Calculated properties

Within HSE06, orthorhombic CaO3Sn is found to have a calculated band gap of 4.18 eV. In experiments on it, the optical gap is 4.44 eV (perovskite).

Within HSE06, monoclinic AlGa3N4 (space group Pm, monoclinic) is found to have a least vertical distance from the electrons' band to the next, near its edge, in HSE06, up to 5 eV of 2.32 eV.

Within band alignment in G0W0 (on r2SCAN's bands), a (001)-oriented tetragonal BrClF2Pb2 surface (space group P4/nmm, tetragonal) is found to have an ionisation energy by G0W0 of 8.59 eV and an electron affinity by G0W0 at the most stable face of 3.91 eV.

tetragonal Nb3Se2 (space group I4/mmm, tetragonal) was studied in r2SCAN+D4, where its energy of formation equals -0.73 eV per atom.

Within r²SCAN, monoclinic BiSc6Te3 (space group P2_1/m, monoclinic) is found to have a net moment of 0.00 μB per atom.

a (103)-oriented orthorhombic HfIrV surface (space group Imma, orthorhombic) was studied in r²SCAN, where its work function equals 4.06 eV.

a (001)-oriented orthorhombic LuNaO6Ti2 surface (space group Pmc2_1, orthorhombic) was studied in r²SCAN (remark: may be polar), where its surface energy equals 1.54 J/m².

Within r²SCAN, orthorhombic As2Si2Y5 (space group Cmce, orthorhombic) is found to have an elongation of the equilibrium shape of 1.05, a flatness of the equilibrium shape of 1.28, a share of the equilibrium shape on its main form of face of 31 %, a mean surface energy of the equilibrium shape of 1.11 J/m², a formation energy of a 5 nm particle of -1.010 eV per atom and a sphericity of the equilibrium shape of 0.92.

Within r²SCAN, a (101)-oriented orthorhombic CaNb2O6 surface (space group Pmma, orthorhombic) (remark: about 0.9 eV less on a face of like energy) is found to have a semilocal electron affinity of 3.93 eV and a semilocal ionisation energy of 6.64 eV.

a (11-20)-oriented hexagonal Al3CoHf2 surface (space group P6_3/mmc, hexagonal) was studied in r²SCAN, where its work function equals 4.35 eV.

Ba3Y(BO3)3 (space group R-3) was studied in r²SCAN, where its net moment equals 0.00 μB per atom.

Within r2SCAN+U, a (001)-oriented monoclinic Ca2CrO6Sb surface (space group P2_1/c, monoclinic) is found to have an adsorption energy of H on an anion of -1.01 eV.

Within r²SCAN, a (10-10)-oriented trigonal MnO36Zn35 surface (space group P3m1, trigonal) is found to have a surface energy of 1.11 J/m².

Within r²SCAN, a (110)-oriented triclinic Ga31O48Sb surface (space group P1, triclinic) is found to have a surface energy of 1.18 J/m².

Within r²SCAN, monoclinic HgSeTl (space group C2/m, monoclinic) is found to have a net moment of 0.00 μB per atom.

Within r2SCAN+rVV10, monoclinic CHg8Mg8Se32Zn16 (space group Cm, monoclinic) (spin-paired calculation) is found to have a volume of 24.4 Å³ per atom.

Within optB88-vdW, 1T-HfSe2 is found to have a volume of 25.5 Å³ per atom.

a (120)-oriented orthorhombic HfNZr surface (space group Pmn2_1, orthorhombic) was studied in r²SCAN, where its work function equals 3.09 eV.

MnNiAs (space group F-43m) was studied in r²SCAN, where its density equals 7.10 g/cm³, its energy above competing phases equals -11 meV/atom, its cohesive energy equals 4.00 eV/atom and its states at Fermi level equals 0.29 per eV per atom.

Within r²SCAN, the (112) surface of Tm2Ir2Cu (space group Immm) is found to have a work function of 3.76 eV.

Within r2SCAN+rVV10, tetragonal KLiSe (space group P4/nmm, tetragonal) is found to have a calculated band gap of 3.23 eV.

Within r2SCAN+rVV10, orthorhombic AlLaS3 (space group Pnma, orthorhombic) is found to have a volume of 19.8 Å³ per atom.

Within r²SCAN, monoclinic C3Hf2V2 (space group C2/m, monoclinic) is found to have a phonon-limited resistivity at 300 K along the best direction in r2SCAN of 20.60 μΩ cm, a ratio of the highest to the lowest resistivity by direction in r2SCAN of 1.95, a phonon-limited resistivity at 77 K by Ziman's formula in r2SCAN of 2.05 μΩ cm, a rise of the phonon-limited resistivity with temperature at 300 K in r2SCAN of 0.465 % per K, a Drude lifetime of the electrons at 300 K in r2SCAN of 17.9 fs and a plasma energy in r2SCAN of 3.33 eV.

monoclinic La5O12Ta2 (space group C2/m, monoclinic) was studied in r²SCAN, where its net moment equals 0.00 μB per atom.